Calculated properties

r²SCAN run on tetragonal Br5NiRb2 (#107) finished: maximum local spin moment = 0.918 μ_B
HSE06+D3(BJ) run on V2Sn2S5Se3 (Pm) finished: maximum local spin moment = 1.405 μ_B
r2SCAN+rVV10 run on trigonal F6InMnV (#149) finished: maximum local spin moment = 4.411 μ_B
GGA-PBEsol run on tetragonal Cr4MnS8Zn (#119) finished: maximum local spin moment = 3.729 μ_B